r²SCAN+rVV10 predicts that C₁₆H₁₆Au₂Cl₄CuN₁₀ in #12 has a field gradient Vzz (Au) of -46.1 ×10²¹ V/m² and a field gradient's asymmetry (Au) of 0.36.
DFT-r2SCAN predicts that Y₅Pd₄Au in #123 has a field gradient Vzz (Au) of -0.59 ×10²¹ V/m², a field gradient's asymmetry (Au) of 0.00, a quadrupole coupling size (Au) of 7.80 MHz and a highest NQR line (Au) of 3.90 MHz.
DFT-r2SCAN predicts that Mg₂NbPt₃ in #123 has a field gradient Vzz (Nb) of 0.10 ×10²¹ V/m² and a field gradient's asymmetry (Nb) of 0.00.
r²SCAN+rVV10 predicts that Sr₄Fe₃IrSi₄ in #6 has a field gradient Vzz (Ir) of 5.46 ×10²¹ V/m², a field gradient's asymmetry (Ir) of 0.57, a quadrupole coupling size (Ir) of 108 MHz and a highest NQR line (Ir) of 56.7 MHz.
DFT-r2SCAN gives Zr6IrPd in I4/mmm a field gradient Vzz (Ir) of -14.8 ×10²¹ V/m², a field gradient's asymmetry (Ir) of 0.00, a quadrupole coupling size (Ir) of 292 MHz and a highest NQR line (Ir) of 146 MHz.
DFT-r2SCAN predicts that SrPtAl in #57 has a field gradient Vzz (Pt) of 20.8 ×10²¹ V/m² and a field gradient's asymmetry (Pt) of 0.42.
DFT-r2SCAN gives AuAlS₂ in #9 a field gradient Vzz (Au) of -45.7 ×10²¹ V/m², a field gradient's asymmetry (Au) of 0.37, a quadrupole coupling size (Au) of 605 MHz and a highest NQR line (Au) of 309 MHz.
DFT-r2SCAN predicts that SrMg2Ir2B in P4/mmm has a field gradient Vzz (Ir) of -25.0 ×10²¹ V/m², a field gradient's asymmetry (Ir) of 0.91, a quadrupole coupling size (Ir) of 493 MHz and a highest NQR line (Ir) of 279 MHz.